Computed values

r²SCAN+D4 gives Cl3CuF3LiSr (P1, no. 1) (remark: not the ground state; doubtful: the cell and its end members may not have kept one structure) an energy of mixing from LiSrCuF6 and LiSrCuCl6 in the P312 structure of 4.464 meV/atom.